{"compound": "Ag at the Σ7 symmetric tilt grain boundary of bcc Mo with boundary plane (321) and tilt axis [-111]", "system": "substitutional at a Mo site 0.8 Å from the GB plane, one solute per 0.93 nm²", "method": "DFT (r2SCAN)", "remark": "this method missed its lab check", "segregation energy from a substitutional site in bulk Mo (negative if bound) [eV]": -0.76}